formula, space group, system, theory, remark, result
Sn₆SiO₈, "I4̄m2, #119", "Na(Sn) center, sublattice concentration 1/12", TASK, "doubtful: the moment doesn't fit the electron count, so bands are partly filled on this k-mesh", calculated largest Eg near the Fermi energy 2.007 eV; calculated energy gap between occupied and unoccupied states 0.000 eV
Mg₃Y₂Cu, "P6₃/mmc, #194", -, PBEsol, -, lattice parameter a 5.866 angstrom; unit-cell edge length c 9.095 angstrom